orthorhombic ordered In0.25Al0.75P (Amm2), using the GaAl3P4 cell parameters | MVS | calculated band gap 1.8 eV
orthorhombic Ga3Pt5 (Pbam), uniaxial [001] strain of -1% | HSE06 | calculated band gap 0.0 eV